First-principles data

Formula	Symmetry	Case	Functional	Formation energy from the elements [eV/atom]
W26C27H	Amm2	treated as non-magnetic	r2SCAN	-0.08
NbAgK2S4	Fddd	-	r2SCAN+rVV10	-1.17